Simulation summary

Within CHGNet 0.3.0 (machine-learned potential), HgCu$_{2}$SiS$_{4}$ (Pc) (remark: without LO-TO splitting) is found to have an ω$_{max}$(Γ) of 380 cm⁻¹.